BaAu2Si (Pmmn, #59); r2SCAN; mean atomic volume: 25.2 A^3/atom
BaPdNiSi (R3m, #160); r2SCAN; bulk resistivity × MFP, basal plane: 8.013 10⁻¹⁶ Ω m²; product of resistivity and electron mean free path along the c direction: 64.18 10⁻¹⁶ Ω m²
Sr2Mn2OSe2F2 (I4/mmm, #139), 12 GPa; PBEsol+SOC; net magnetic moment μ: 0.96 μ_B/atom
Pt2B (Pnnm, #58); PET-OMAD-S (machine-learned potential); bulk elastic modulus: 239 GPa
Ti2Al (Immm, #71); HSE06; calculated E_g: 0.00 eV
Hf2Ir6C (Fm-3m, #225); r2SCAN; λ_ep: 0.285; average distance an electron travels between collisions at 300 K: 7.193 nm
TiVO4 (Pnc2, #30); PBEsol; near-Fermi-level density of states (DOS, window half-width ≈ 0.4 eV): 0.418 states/eV per atom; spin polarisation in the vicinity of the Fermi level: 91.48 %; Voigt–Reuss–Hill shear modulus: 90.23 GPa; aggregate Young's modulus Y (VRH): 239.6 GPa; highest Gamma-point phonon wavenumber of the calculated cell: 713.9 cm⁻¹; highest spin magnetic moment among all atomic sites: 0.784 Bohr magnetons
SrGeF6 (R-3); HSE06; lowest Γ-point phonon frequency excluding acoustic modes (imaginary reported as negative): 36.76 cm⁻¹
Mg3ZnSe4 (R-3m); PBEsol; ΔE_f: -1.04 eV/atom
chalcopyrite copper aluminum disulfide (I-42d, #122); MACE-MPA-0+D3(BJ) (machine-learned potential); ΔE_f: -0.88 eV/atom
TaW2Mo (Pm, #6); PBEsol (remark: without LO-TO splitting); ω_max(Γ): 238 cm⁻¹
HfZrAsP (R3m); r2SCAN+SOC; near-Fermi-level density of states (DOS, window half-width ≈ 0.4 eV): 0.197 states/eV per atom
Cu2La2Sb2N (I4/mmm, #139); HSE06; mean atomic volume: 23.0 A^3/atom
SnHgZn3S3Te2 (Cm); PBEsol; directional harmonic mean hole mass ⟨1/m_h*⟩⁻¹: 0.346 mₑ
Nb2AuC (R-3m, #166); HSE06; near-Fermi-level density of states (DOS, window half-width ≈ 0.2 eV): 0.410 states/eV per atom; ⟨v_F⟩: 5.834 10⁵ m/s
Si5C (P3m1, #156); HSEsol; mean atomic volume: 16.4 A^3/atom
HfSe2 (hafnium diselenide) (R-3m, #166), 4 GPa; LDA; mean atomic volume: 22.0 A^3/atom
BaCdCu2P2 (P-3m1, #164); PET-OMat-S (machine-learned potential); Voigt–Reuss–Hill shear modulus: 22.76 GPa; aggregate Young's modulus Y (VRH): 61.55 GPa; c11: 142.9 GPa; c12: 49.48 GPa; c13: 43.51 GPa; c33: 86.46 GPa
α-tin, 1 GPa; r2SCAN; near-Fermi-level density of states (DOS, window half-width ≈ 0.2 eV): 0.024 states/eV per atom
palladinite (palladium oxide), +3% uniaxial deformation along [001]; r2SCAN; energy difference ΔE with respect to the unstrained lattice: 7.193 meV/atom; uniaxial stress σ (positive in tension): 6.213 GPa
NbCo3Al2 (P4/mmm, #123); SevenNet-0 (machine-learned potential); ΔE_f: -0.47 eV/atom
LaTaSi (P4/nmm, #129); optB86b-vdW; mean atomic volume: 22.6 A^3/atom
Mg2CdHgSe4 (I-42m); MS-PBEl; ΔE_f: -0.85 eV/atom
γ′-trinickel aluminide (Pm-3m, #221), -1% uniaxial deformation along [001]; EAM (force field); energy difference ΔE with respect to the unstrained lattice: 0.294 meV/atom; uniaxial stress σ (positive in tension): -0.761 GPa
SrPbFeTaO6 (F-43m, #216); LDA+SOC (remark: not the ground state); net magnetic moment μ: 0.45 μ_B/atom
InGaN2 (R-3m), +1.6% biaxial strain in the (10-10) plane; r2SCAN; mean atomic volume: 11.3 A^3/atom
CuScSiTe4 (I-4, #82); LDA; ΔE_f: -0.32 eV/atom
Cu2GeS3 (copper germanium sulfide) (Cmc21, #36); r2SCAN; lowest Γ-point phonon frequency excluding acoustic modes (imaginary reported as negative): 64.41 cm⁻¹; average lattice thermal conductivity at 300 K: 7.172 W m⁻¹ K⁻¹; mean κ_lat of the monoisotopic crystal at T = 300 K: 7.226 W m⁻¹ K⁻¹; vs measured: Cu2GeS3 (high-temperature, F-43m): thermal conductivity = 1.2 W/(m K) (300 K)
SrGa2S4 (I422); PET-MAD-S 1.6+D3(BJ) (machine-learned potential); mean atomic volume: 23.2 A^3/atom
Pt10CuNi (Imm2, #44); LDA; near-Fermi-level density of states (DOS, window half-width ≈ 0.4 eV): 1.571 states/eV per atom; spin polarisation in the vicinity of the Fermi level: -7.82 %; highest spin magnetic moment among all atomic sites: 0.530 Bohr magnetons
ordered AuAlSe0.5S1.5 (P1, #1); PBEsol (remark: doubtful); average electronic part of the relative permittivity: 9.474; directionally averaged long-wavelength refractive index: 3.078
Ga5N2As3 (Imm2, #44); HSE06; calculated E_g: 0.00 eV